- amorphous InGaZnO4 of low density (4.75 g/cm³), Ga atom (bonded to 4 O; 3.74 Å from the defect) at interstitial H (charge -1; as a hydroxyl; nearest metals Zn at 2.4 Å, In at 2.7 Å, In at 2.8 Å, Zn at 2.9 Å and In at 2.9 Å): HSE06 on r²SCAN geometries (remark: such values missed their lab check; a learned potential made the glass; metals trap two of the electrons, and in HSE06 such forms are almost never as stable as charge +1; includes a lasting rearrangement of the glass) gallium-71 quadrupolar coupling C_Q 9.3 MHz